At the rev-vdW-DF2 level, a 6-atom Ir cluster on β-Si<sub>3</sub>N<sub>4</sub>(10-10) with 4.5 NH<sub>2</sub> and 4.5 NH per nm² (putative global minimum, unreacted with the surface) (remark: the same calculation in r2SCAN+rVV10 missed its lab check; may include a change of the surface itself; an atom lies within the surface; rests on an intact structure that is metastable against reacting with the surface) shows an energy to split into supported clusters of 4 and 2 atoms of 3.76 eV.

At the DFT (PBEsol) level, a 6-atom rhodium cluster adsorbed on the α-cristobalite SiO<sub>2</sub>(101) surface bearing 2.4 trimethylsiloxy and 2.4 OH groups per nm² (putative global minimum, unreacted with the surface) (remark: the same calculation in r2SCAN+rVV10 missed its lab check; may include a change of the surface itself; an atom lies within the surface; rests on an intact structure that is metastable against reacting with the surface) shows an energy to split into supported clusters of 4 and 2 atoms of 2.58 eV and an energy to split into supported clusters of 3 and 3 atoms of 4.35 eV.

According to r²SCAN+rVV10, a 6-atom Ru cluster on bare CoSi2(111), ending in a Si-Co-Si trilayer (lowest form found, unreacted with the surface) (remark: this method missed its lab check; rests on an intact structure that is metastable against reacting with the surface; the flat form isn't level) has an energy to split into supported clusters of 4 and 2 atoms of -0.57 eV and an energy to split into supported clusters of 3 and 3 atoms of -0.57 eV.

At the RPBE level, 6-atom ruthenium cluster on the (0001) surface of ruthenium (putative global minimum, unreacted with the surface) (remark: the same calculation in r2SCAN+rVV10 missed its lab check; a larger cell may hold a lower, longer shape) shows an energy to split into supported clusters of 4 and 2 atoms of 1.40 eV.

According to RPBE, the clean RuO<sub>2</sub>(110) surface with an adsorbed Co_6 cluster (putative global minimum, unreacted with the surface) (remark: the same calculation in r2SCAN+rVV10 missed its lab check; rests on an intact structure that is metastable against reacting with the surface; the slab's magnetism may be an artefact) has an energy to split into supported clusters of 4 and 2 atoms of 0.82 eV and an energy to split into supported clusters of 3 and 3 atoms of 0.89 eV.

At the DFT (PBEsol) level, a 6-atom Cu cluster on Mo(110), with half a layer of O in threefold hollows (2×1) (lowest form found, unreacted with the surface) (remark: the same calculation in r2SCAN+rVV10 missed its lab check; a larger cell may hold a lower, longer shape; rests on an intact structure that is metastable against reacting with the surface) shows an energy to split into supported clusters of 4 and 2 atoms of 0.17 eV.

According to r²SCAN+rVV10, a 6-atom Bi cluster on W(110) (lowest form found, unreacted with the surface) (remark: this method missed its lab check; a larger cell may hold a lower, longer shape) has an energy to split into supported clusters of 4 and 2 atoms of 0.33 eV.

According to HSE06+D3(BJ)//r²SCAN+rVV10, a 6-atom Mn cluster on monolayer WS2 (lowest form found, unreacted with the surface) (remark: the same calculation in r2SCAN+rVV10 missed its lab check; rests on an intact structure that is metastable against reacting with the surface; the flat form isn't level) has an energy to split into supported clusters of 4 and 2 atoms of 1.60 eV.

At the RPBE level, Ni_6 adsorbed on O-for-N substituted TiN(111) (the next N layer fully replaced by O) (putative global minimum, unreacted with the surface) (remark: the same calculation in r2SCAN+rVV10 missed its lab check; rests on an intact structure that is metastable against reacting with the surface; an idealized termination) shows an energy to split into supported clusters of 4 and 2 atoms of 1.52 eV.

According to r²SCAN+rVV10, a 6-atom Fe cluster on monolayer WSe2 (lowest form found, unreacted with the surface) (remark: this method missed its lab check; a much lower form may have been missed; rests on an intact structure that is metastable against reacting with the surface) has an energy to split into supported clusters of 4 and 2 atoms of 3.64 eV.

According to r²SCAN+rVV10, 6-atom platinum cluster on the (111) surface of silver (putative global minimum, unreacted with the surface) (remark: this method missed its lab check; rests on an intact structure that is metastable against reacting with the surface) has an energy to split into supported clusters of 4 and 2 atoms of 2.39 eV.

According to HSE06+D3(BJ)//r²SCAN+rVV10, W ad-cluster of 6 atoms on a freestanding MoS<sub>2</sub> sheet one layer thick, lacking one in 16 of its top S atoms (putative global minimum, unreacted with the surface) (remark: the same calculation in r2SCAN+rVV10 missed its lab check; each separated part has a vacancy of its own; rests on an intact structure that is metastable against reacting with the surface) has an energy to split into supported clusters of 4 and 2 atoms of 1.41 eV.

At the r²SCAN+rVV10 level, the clean GaN(10-10) surface with an adsorbed W_6 cluster (putative global minimum, unreacted with the surface) (remark: this method missed its lab check; a larger cell may hold a lower, longer shape; rests on an intact structure that is metastable against reacting with the surface; the flat form isn't level) shows an energy to split into supported clusters of 4 and 2 atoms of 3.13 eV.

At the HSE06+D3(BJ)//r²SCAN+rVV10 level, a cluster of 6 Co atoms on a MoSe<sub>2</sub> monolayer (putative global minimum, unreacted with the surface) (remark: the same calculation in r2SCAN+rVV10 missed its lab check; rests on an intact structure that is metastable against reacting with the surface; the program warned about an electronic state) shows an energy to split into supported clusters of 4 and 2 atoms of 1.95 eV.

According to HSE06+D3(BJ)//r²SCAN+rVV10, an adsorbed Ru6 cluster on the basal plane of monolayer 1T-SnS<sub>2</sub> (putative global minimum, unreacted with the surface) (remark: the same calculation in r2SCAN+rVV10 missed its lab check; a much lower form may have been missed; a larger cell may hold a lower, longer shape; rests on an intact structure that is metastable against reacting with the surface; the program warned about an electronic state) has an energy to split into supported clusters of 4 and 2 atoms of -0.10 eV.

At the HSE06+D3(BJ)//r²SCAN+rVV10 level, Ir_6 on clean α-MoO<sub>3</sub>(010) (putative global minimum, unreacted with the surface) (remark: the same calculation in r2SCAN+rVV10 missed its lab check; rests on an intact structure that is metastable against reacting with the surface; the program warned about an electronic state; the flat form isn't level) shows an energy to split into supported clusters of 4 and 2 atoms of 1.86 eV.